Q: What does PBE+D3(BJ) give for HfPtS4 in P2/m (-4.5% uniaxial strain along [001], other dimensions held)?
A: The lowest optical phonon at the zone centre (negative if imaginary) is -83.49 cm⁻¹.

Task: estimate the PET-OMat-S (machine-learned potential) result for HfV3O8 in Cm.
Answer: lowest optical phonon at the zone centre (negative if imaginary) -175.8 cm⁻¹

Q: What does EAM (force field) give for D022 Al3Ti in I4/mmm (under an applied pressure of 6 GPa) (remark: doubtful: it relaxed to a cell whose proportions differ from the given one's by over 8%)?
A: The lowest optical phonon at the zone centre (negative if imaginary) is 241.3 cm⁻¹.

Task: estimate the PBE+D3(BJ) result for ordered MoSe1.5Te0.5 in P3m1 (biaxially strained by +0.8% in the (0001) plane).
Answer: lowest optical phonon at the zone centre (negative if imaginary) 30.84 cm⁻¹

Q: What does GGA-PBE give for AgAuPd2 in C2/m?
A: The lowest optical phonon at the zone centre (negative if imaginary) is 78.06 cm⁻¹.

Task: estimate the MACE-MPA-0 (machine-learned potential) result for NbO4Sc in P-4m2 (under an applied pressure of 8 GPa).
Answer: lowest optical phonon at the zone centre (negative if imaginary) -91.95 cm⁻¹

Q: What does SevenNet-0 (machine-learned potential) give for AlNi in R-3m?
A: The lowest optical phonon at the zone centre (negative if imaginary) is 228.8 cm⁻¹.

Q: What does GGA-PBE give for Ag3NbS4 in P-43m?
A: The lowest optical phonon at the zone centre (negative if imaginary) is 46.03 cm⁻¹.

Task: estimate the DFT-LDA result for TlScO2 in R-3m.
Answer: lowest optical phonon at the zone centre (negative if imaginary) 34.66 cm⁻¹

Task: estimate the SevenNet-0 (machine-learned potential) result for AlNb3Ru8 in R3m.
Answer: lowest optical phonon at the zone centre (negative if imaginary) -75.09 cm⁻¹

Task: estimate the r²SCAN result for ordered Sc0.75Al0.25N in P-43m (uniaxial [110] strain of -0.75%).
Answer: lowest optical phonon at the zone centre (negative if imaginary) 226.3 cm⁻¹

Task: estimate the PET-OMat-S (machine-learned potential) result for Fe2Mn in P-3m1 ((0001) biaxial strain, ε∥ = -4.5%, ε⊥ = 0).
Answer: lowest optical phonon at the zone centre (negative if imaginary) 150.5 cm⁻¹